Al3PtAu2 (space group P4/mmm) by HSE06 hybrid DFT → ΔEf -0.54 eV/atom
HfSnS3Se (space group Cm) by PET-MAD-S 1.6 (machine-learned potential) (remark: doubtful: it includes the strain energy of another functional's geometry) → ΔEf -1.08 eV/atom
Hf4Ni4BiSb3 (space group P2_1/m) by r2SCAN+rVV10 → ΔEf -0.43 eV/atom
Ti2Co4AlIr (space group P4/mmm) by optB86b-vdW (remark: doubtful: it includes the strain energy of another functional's geometry) → ΔEf -0.52 eV/atom
Fe5Ge7 (space group I4mm) by MS-PBEl (remark: doubtful: it includes the strain energy of another functional's geometry) → ΔEf -0.07 eV/atom
CuTiF6 (space group I4/m) by optB88-vdW (remark: doubtful: it includes the strain energy of another functional's geometry) → ΔEf -2.85 eV/atom
TaVO4 (space group Pmc21) by HSE06 hybrid DFT → ΔEf -2.82 eV/atom
Hf6PdSn (space group P3) by GGA-PBEsol → ΔEf -0.31 eV/atom